DFT results

[SevenNet-0 (machine-learned potential)] LaAl3C3 (lanthanum aluminum carbide) (space group #194), (0001)-plane biaxial strain: +2.4%: volume = 13.8 Å³ per atom
[GFN1-xTB (tight binding)] SnSi7 (tin silicide) (space group #215): volume = 23.0 Å³ per atom
[PET-MAD-S 1.6 (machine-learned potential)] In2PBi (space group #160), -2.4% strain applied along the [11-20] axis: volume = 31.3 Å³ per atom
[LDA] ZrSnS4 (zirconium tin sulfide) (space group #164): volume = 21.3 Å³ per atom
[SevenNet-l3i5 (machine-learned potential)] KLuSn2O6 (potassium lutetium tin oxide) (space group #38): volume = 13.7 Å³ per atom
[SevenNet-0 (machine-learned potential)] HfZrSi2O8 (space group #21): volume = 11.8 Å³ per atom
[PBE+U] BiCoO2F2 (space group C2/c): volume = 13.5 Å³ per atom
[RPBE] LaBiAl2O6 (space group P4/mmm): volume = 11.2 Å³ per atom